DFT results

With LAK on r²SCAN geometries, we obtain for a Ga atom (bonded to 4 O; 2.59 Å from the defect) at interstitial H (charge -1; as H on metal; nearest metals In at 1.9 Å, In at 2.2 Å, Ga at 2.6 Å, Ga at 2.6 Å and Zn at 2.8 Å) in amorphous InGaZnO4 (remark: such values missed their lab check; a learned potential made the glass; usually not the lowest form at this charge) a C_Q (e²qQ/h) of ⁷¹Ga of -10.0 MHz.
With LAK on r²SCAN geometries, we obtain for a Ga atom (bonded to 4 O at 1.81 to 1.88 Å) (the lower in coupling of 2 such) in a-InGaO (In:Ga = 1:2) (non-defective cell, melt-quench realization 1) (remark: such values missed their lab check; a learned potential made the glass) a C_Q (e²qQ/h) of ⁷¹Ga of -12.6 MHz.
Calculations on a Ga atom (bonded to 4 O and 1 H; to 6 O without the defect; 1.90 Å from the defect) at an O vacancy holding one H (charge -1; as H on metal; the missing O was bonded to 4 Ga; nearest metals Ga at 1.2 Å, Ga at 1.5 Å, Ga at 3.2 Å, Ga at 3.4 Å and Ga at 3.4 Å) in amorphous Ga2O3 with LAK on r²SCAN geometries (remark: such values missed their lab check; a learned potential made the glass; metals trap two of the electrons, and in HSE06 such forms are almost never as stable as charge +1; the sign means little, as η is near 1) yield a C_Q (e²qQ/h) of ⁷¹Ga of -19.0 MHz.
Calculations on a Ga atom (bonded to 5 O; 3.95 Å from the defect) at interstitial H (charge -1; as a hydroxyl; nearest metals Ga at 2.6 Å, Ga at 2.6 Å, Ga at 2.7 Å, Ga at 2.8 Å and Ga at 2.8 Å) in a-InGaO (In:Ga = 1:5) with LAK on r²SCAN geometries (remark: such values missed their lab check; a learned potential made the glass; metals trap two of the electrons, and in HSE06 such forms are almost never as stable as charge +1; includes a lasting rearrangement of the glass) yield a C_Q (e²qQ/h) of ⁷¹Ga of -23.0 MHz.
Calculations on a Ga atom (bonded to 4 O; to 5 O without the defect; 3.94 Å from the defect) at interstitial H (charge -1; as a hydroxyl; nearest metals Ga at 2.3 Å, Zn at 2.5 Å, Ga at 2.8 Å, Zn at 2.8 Å and Ga at 2.9 Å) in amorphous In-Ga-Zn-O (In:Ga:Zn = 1:3:2) with r2SCAN (remark: such values missed their lab check; a learned potential made the glass; metals trap two of the electrons, and in HSE06 such forms are almost never as stable as charge +1) yield a C_Q (e²qQ/h) of ⁷¹Ga of -27.0 MHz and an EFG asymmetry parameter η of 0.71.
With r2SCAN, we obtain for a Ga atom (bonded to 4 O; 3.48 Å from the defect) at interstitial H (charge +1; as a hydroxyl; nearest metals Zn at 2.3 Å, Zn at 2.5 Å, Ga at 2.5 Å, In at 2.9 Å and Ga at 3.0 Å) in amorphous In-Ga-Zn-O (In:Ga:Zn = 1:1:2) (remark: such values missed their lab check; a learned potential made the glass) a C_Q (e²qQ/h) of ⁷¹Ga of 15.9 MHz and an EFG asymmetry parameter η of 0.50.
With LAK on r²SCAN geometries, we obtain for a Ga atom (bonded to 4 O at 1.81 to 1.89 Å) in amorphous In-Ga-Zn oxide (In:Ga:Zn = 2:1:1) (defect-free, quenched sample 4) (remark: such values missed their lab check; a learned potential made the glass) a C_Q (e²qQ/h) of ⁷¹Ga of 13.5 MHz.
Calculations on a Ga atom (bonded to 5 O; to 4 O without the defect; 2.21 Å from the defect) at interstitial H (charge -1; as H on metal; nearest metals Zn at 1.6 Å, In at 2.2 Å, Ga at 2.2 Å, Ga at 3.3 Å and Zn at 3.6 Å) in amorphous In-Ga-Zn-O (In:Ga:Zn = 1:2:1) with HSE06 on r²SCAN geometries (remark: such values missed their lab check; a learned potential made the glass; usually not the lowest form at this charge; includes a lasting rearrangement of the glass) yield a C_Q (e²qQ/h) of ⁷¹Ga of -23.1 MHz.
With LAK on r²SCAN geometries, we obtain for a Ga atom (bonded to 4 O; 3.43 Å from the defect) at an O vacancy (charge +2; the missing O was bonded to 2 In, 1 Ga and 1 Zn; nearest metals In at 2.2 Å, Ga at 2.3 Å, In at 2.3 Å, Zn at 2.9 Å and Zn at 3.4 Å) in amorphous In-Ga-Zn-O (In:Ga:Zn = 2:1:3) (remark: such values missed their lab check; a learned potential made the glass; includes a lasting rearrangement of the glass; the sign means little, as η is near 1) a C_Q (e²qQ/h) of ⁷¹Ga of -17.8 MHz.
With r2SCAN, we obtain for a Ga atom (bonded to 4 O at 1.80 to 1.87 Å) in amorphous In-Ga-Zn-O (In:Ga:Zn = 3:1:2) (non-defective cell, melt-quench realization 1) (remark: such values missed their lab check; a learned potential made the glass) a C_Q (e²qQ/h) of ⁷¹Ga of -16.9 MHz and an EFG asymmetry parameter η of 0.61.
With LAK on r²SCAN geometries, we obtain for a Ga atom (bonded to 5 O; 2.69 Å from the defect) at an O vacancy holding one H (charge -1; as H on metal; the missing O was bonded to 3 In and 1 Ga; nearest metals Ga at 1.3 Å, In at 1.7 Å, In at 2.6 Å, In at 2.6 Å and In at 3.7 Å) in amorphous In-Ga oxide (In:Ga = 3:1) (remark: such values missed their lab check; a learned potential made the glass; metals trap two of the electrons, and in HSE06 such forms are almost never as stable as charge +1; the sign means little, as η is near 1) a C_Q (e²qQ/h) of ⁷¹Ga of 15.7 MHz.
Calculations on a Ga atom (with a share of the trapped electrons; neighbours O at 1.86, 1.91 and 1.91 Å; nearest metal Ga at 2.57 Å; 1.65 Å from the defect) at an O vacancy (charge 0; the missing O was bonded to 2 Ga and 1 Zn; nearest metals Ga at 1.4 Å, Ga at 1.7 Å, Zn at 2.0 Å, Zn at 3.0 Å and In at 3.2 Å) in amorphous In-Ga-Zn-O (In:Ga:Zn = 2:1:2) with r2SCAN (remark: such values missed their lab check; a learned potential made the glass) yield a C_Q (e²qQ/h) of ⁷¹Ga of 13.7 MHz and an EFG asymmetry parameter η of 0.60.